Crystal & Symmetry & Case & Method & Remark & Harmonic mean of the directional hole effective masses [m₀] \\
\hline
monoclinic Ga$_2$Cd$_3$GeO$_8$ & Cm, #8 & - & LDA & doubtful & 1.066 \\
tetragonal PtNiTi$_2$Si$_2$ & P$\bar{4}$m2, #115 & - & PBE & doubtful & 0.890 \\
monoclinic ZrHfSi$_2$O$_8$ & Pm, #6 & - & PBE & doubtful & 2.626 \\
In2SeS & P3m1 & sheet, 2 layers & GLLB-SC & - & 2.656 \\